[PBEsol] intergranular diffusion of Si along the Σ9 (221)[1-10] symmetric tilt boundary in fcc Ir (remark: the same calculation in r2SCAN missed its lab check): ΔE_seg (reference: most stable solute site in bulk Ir, negative = segregation favored) = -0.59 eV
[RPBE] lateral P diffusion within the coincidence-lattice interface of Ir(111) on N-terminated TiN(111), matched at 16:13 surface cells, rotated by 13.9°, TiN strained by 0.8% and 0.8% (remark: the same calculation in r2SCAN missed its lab check; an idealized interface): ΔE_seg (reference: most stable solute site in bulk Ir, negative = segregation favored) = -2.44 eV
[PBEsol] Cl diffusion along the coherent interface of Ir(111) with Ru(0001), matched at 1:1 surface cells, rotated by 0°, Ru strained by 0.5% and 0.5% (remark: the same calculation in r2SCAN missed its lab check; an idealized interface; the defect probably lies lower away from the interface): ΔE_seg (reference: most stable solute site in bulk Ir, negative = segregation favored) = -0.67 eV